Calculated properties

We ran SOGGA on a (010) slab of CoNi5Zn6 in Cmmm (11.6 Å thick) and found that its electronic DOS in a window of about ±0.2 eV centered on the Fermi energy is 0.511 states/eV per atom.
When YMn2B2 in I4/mmm is calculated with HSE06, the electronic DOS in a window of about ±0.2 eV centered on the Fermi energy is 0.341 states/eV per atom, the degree of spin polarisation around EF is -10.10 % and the largest single-site spin moment (m_max) is 2.710 μ_B.
We ran HSE06 on Au5In2Sb2 in P-3m1 and found that its electronic DOS in a window of about ±0.2 eV centered on the Fermi energy is 0.374 states/eV per atom.
We ran r²SCAN-L on HfPtGe in P-62m and found that its electronic DOS in a window of about ±0.2 eV centered on the Fermi energy is 0.356 states/eV per atom.
When a (0001) slab of hcp tin (16.0 Å thick) is calculated with HSE12, the electronic DOS in a window of about ±0.2 eV centered on the Fermi energy is 0.515 states/eV per atom.
We ran PBEsol on the (11-20) surface of Zr3NbAl2C2 in P3m1 (6.5 Å film) and found that its electronic DOS in a window of about ±0.2 eV centered on the Fermi energy is 0.630 states/eV per atom.
We ran SOGGA on a nanosheet of CrMn3Te8 in R-3m (layer count 2) and found that its electronic DOS in a window of about ±0.2 eV centered on the Fermi energy is 0.403 states/eV per atom, its degree of spin polarisation around EF is 37.11 % and its largest single-site spin moment (m_max) is 3.193 μ_B.
We ran r²SCAN on the (001) surface of ZrNi4P2 in P42/mnm (3.5 Å film) and found that its electronic DOS in a window of about ±0.2 eV centered on the Fermi energy is 0.782 states/eV per atom.